Calculated properties

- amorphous SiO2 with 4.1 OH per nm², etch step (*O)SiF3 + HCl(g) + NH3(g) → *OH + NH3(g) + SiClF3(g) (HCl breaking the last Si-O back bond, with NH3 as the proton's relay; once the site has reacted with 2 HF), at the Si that starts bonded to F at 1.56, F at 1.57, F at 1.57 and O at 1.60 Å, whose 1.60 Å bond breaks, 1.45 nm² cell: rev-vdW-DF2//r2SCAN+rVV10 (remark: r2SCAN+rVV10 missed its lab check on barriers; a barrierless path may exist; a higher saddle may lie on the way; one patch of a glass that a learned potential made; one site of one small amorphous model; the saddle covers only a later part of the step; the surface is metastable, as it has a lower form) TS energy relative to isolated reactants -0.47 eV
- Si, Au substitutional next to a S substitutional, charge 0, spin 1/2, about Cs symmetry, nucleus: Si with 4 Si at 2.35 to 2.36 Å, 5.86 Å from the atom with the most spin, mean of 2 alike: r2SCAN on HSE06 geometries (remark: the isotropic part lacks core polarization) isotropic part of the ²⁹Si hyperfine tensor -11.6 MHz, axial spin-dipolar term b of the ²⁹Si A-tensor (A∥ = a_iso + 2b) -2.02 MHz
- non-crystalline In–Ga–Zn oxide with [In]:[Ga]:[Zn] = 3:1:1, In atom (bonded to 6 O; 3.44 Å from the defect) at an O vacancy holding one H (charge +1; as H on metal; the missing O was bonded to 1 In and 2 Ga; nearest metals Ga at 1.9 Å, Ga at 2.2 Å, In at 2.8 Å, In at 3.4 Å and In at 3.5 Å): HSE06 on r2SCAN geometries (remark: such values missed their lab check, which had only other elements; a learned potential made the glass) ¹¹⁵In NMR quadrupolar coupling parameter C_Q -315 MHz
- gaseous CoH(cod), name: (1,5-cyclooctadiene)hydridocobalt: G0W0@ωB97X-D3(BJ)//ωB97X-D3(BJ) (remark: not checked against measurements; a ground state's spin is unsure) binding energy of occupied level 19 counted down from the HOMO, degenerate levels counted once 13.1 eV, binding energy of occupied level 20 counted down from the HOMO, degenerate levels counted once 13.5 eV, binding energy of occupied level 21 counted down from the HOMO, degenerate levels counted once 14.4 eV, binding energy of occupied level 22 counted down from the HOMO, degenerate levels counted once 14.8 eV, binding energy of occupied level 23 counted down from the HOMO, degenerate levels counted once 15.3 eV, binding energy of occupied level 24 counted down from the HOMO, degenerate levels counted once 15.9 eV
- (0001)-oriented beta-Si3N4 with surface concentrations of 6.0 NH2/nm2 and 6.0 NH/nm2, reaction N-H* + Ge(OMe)4 → N-Ge(OMe)3* + MeOH (first ligand exchange), 1.50 nm² supercell: r2SCAN+rVV10 ZPE(TS) − ZPE(adsorbed reactants) -0.15 eV, zero-point energy of the transition state relative to that of the isolated reactants -0.08 eV, ZPE correction to the pre-reaction adsorption energy 0.07 eV, vibrational zero-point energy of the separated products relative to the separated reactants -0.03 eV
- non-crystalline In–Ga–Zn oxide with [In]:[Ga]:[Zn] = 3:1:2, In atom (bonded to 5 O; to 6 O without the defect; 2.48 Å from the defect) at an O vacancy (charge +2; the missing O was bonded to 1 In, 2 Ga and 1 Zn; nearest metals Zn at 2.2 Å, Ga at 2.3 Å, Ga at 2.4 Å, In at 2.5 Å and Zn at 3.4 Å): r²SCAN (remark: such values missed their lab check, which had only other elements; a learned potential made the glass) ¹¹⁵In NMR quadrupolar coupling parameter C_Q 174 MHz, η (EFG) 0.61
- (CH3)2NNH2* → CH3N(CH2)NH2* + H* on Ru(0001) with 1.9 chd per nm², 1.59 nm² cell, chd: 1,3-cyclohexadiene: rev-vdW-DF2 (remark: this method missed its lab check on clean surfaces' barriers; any barrier to entering the layer is left out) E_TS relative to the gas-phase reactant -0.75 eV
- gallium zinc oxide (amorphous, 2 Ga per 1 Zn), O atom (bonded to 3 Ga at 1.87 to 1.93 Å) (the lower in coupling of 2 such), quenched sample no. 6, free of defects: HSE06 on r2SCAN geometries (remark: such values missed their lab check; a learned potential made the glass) ¹⁷O quadrupolar coupling constant C_Q 6.17 MHz
- short-circuited Mo(110)/Hf0.5Zr0.5O2(001)/Mo(110) capacitor with a polar Pca2_1 film, 8 cation planes thick, ordered alloy, bcc Mo strained to fit the film, abrupt single-domain model, polarization relative to cubic fluorite, Ru replacing the metal in the top electrode's first plane, P pointing away from the top interface: TASK on r2SCAN+rVV10 geometries (remark: not checked against measurements) out-of-plane electric field in the film (negative when opposite to the polarization) -2.3 MV/cm
- hydroxylated (0001) surface of α-Al2O3 with a bridging OH density of 15.3 nm⁻², O atom (in AlHO; bonded to H and Al) of the adsorbed product of the step (O)2AlCl* + H2O → (O)2Al(OH)* + HCl (earlier: AlCl3 monomer binds at O-H and loses Cl as HCl, then the grafted group loses Cl as HCl to another O-H), adsorbate coverage of 0.73 per nm²: r2SCAN ΔSCF on r2SCAN+rVV10 geometries (remark: its lab check passed, but had no case like this; the product may have lower forms) O 1s binding energy (referenced to the vacuum level of the adsorbate-free surface, calibrated to one measured line) 535.48 eV, O 1s chemical shift referenced to the substrate's own O 1s line 1.24 eV, O 1s core-level shift excluding final-state screening, relative to the same line of the substrate -0.06 eV, O 1s final-state shift vs. the substrate line 1.30 eV
- GaN in P63mc, recoiling N atom, wurtzite structure, bonded to 4 Ga, 192-atom cell at 0 K, kicked about 3° off [11-20], 38° from pointing at a bonded neighbour, on a line that passes 0.2 Å from the N atom 3.2 Å ahead, one trajectory after a recoil of 15.7 eV: r2SCAN molecular dynamics final number of gallium vacancies (V_Ga) 0.00, final number of nitrogen vacancies (V_N) 1, final N_int + N_off-site + N_antisite 2, like-atom replacement count 0.00, final PKA displacement 2.5 Å
- bare monoclinic-phase ZrO2 (-111) substrate, surface O atom (bonded to 2 Zr, and to Al of the adsorbate; level with the adsorbate-free surface's top heavy atom) beside intact adsorbed AlMe2Cl, adsorbate coverage of 0.75 per nm²: r2SCAN ΔSCF on r2SCAN+rVV10 geometries (remark: its lab check passed, but had no case like this) O 1s binding energy (referenced to the vacuum level of the adsorbate-free surface, calibrated to one measured line) 535.12 eV, O 1s chemical shift referenced to the substrate's own O 1s line -0.03 eV, O 1s core-level shift excluding final-state screening, relative to the same line of the substrate -0.54 eV, O 1s final-state shift vs. the substrate line 0.51 eV